First-principles data

Crystal	System	Method	Remark	b(⁹¹Zr) (axial hf coupling, A∥ = a + 2b) [MHz]
baddeleyite (ZrO<sub>2</sub>)	Si<sub>Zr</sub>-Y<sub>Zr</sub>, charge 0, spin 1/2, about C1 symmetry, nucleus: Zr with 7 O at 2.03 to 2.28 Å, 4.24 Å from the atom with the most spin	DD-PBE0 on HSE06 geometries	a lower, rearranged state exists; the isotropic part lacks core polarization	-6.02